At the DFT-LDA level, o-Hf0.5Zr0.5O2 (Pca2₁, polar) with 1.56% of O sites vacant and uncompensated (coherently strained (111) film, 0% biaxial, disorder represented by one Hf16Zr16O63 quasirandom cell, single ferroelectric domain, 1-axis long, 3-axis parallel to the fluorite-referenced polarization) (remark: not checked against measurements) shows a stiffness coefficient C11 of 411 GPa, a stiffness coefficient C22 of 397 GPa, a stiffness coefficient C33 of 367 GPa, a stiffness coefficient C23 of 132 GPa, a stiffness coefficient C13 of 131 GPa and a stiffness coefficient C12 of 170 GPa.
According to DFT-LDA, Sc-substituted wurtzite AlN (27.1% cation-site substitution) ((0001) film, ε_xx = ε_yy = +1%, single SQS cell (Al35Sc13N48), single ferroelectric domain) (remark: not checked against measurements) has a stiffness coefficient C11 of 314 GPa, a stiffness coefficient C12 of 149 GPa, a stiffness coefficient C13 of 137 GPa, a stiffness coefficient C33 of 194 GPa and a stiffness coefficient C44 of 109 GPa.